DFT results

crystal & symmetry & system & method & remark & result \\
\hline
Ag3 N1 O3 Se1 & R3c & Co incorporated on the Ag sublattice (CoAg), 1/12 substitution & r2SCAN & doubtful: the moment doesn't fit the electron count, so bands are partly filled on this k-mesh & total magnetic moment per cell 2.933 μ_B; highest spin magnetic moment among all atomic sites 2.482 μ_B \\
Al10 Cu2 Pt3 & C2/m & neutral antisite Pt on the Al sublattice (PtAl) (site 1 of 5), 45-atom supercell, elemental reference states & r2SCAN & - & E_form 1.09 eV \\
La1 O6 Y3 & Cm & - & HSE06 & - & bulk modulus B0 118 GPa \\
Ca5 Sr1 Te6 & C2/m & Bi incorporated on the Te sublattice (BiTe) (site 1 of 2), 1/18 substitution & HSE06 & doubtful: a missing or small moment may come from starting with too little spin, or none & substitution energy 3.22 eV \\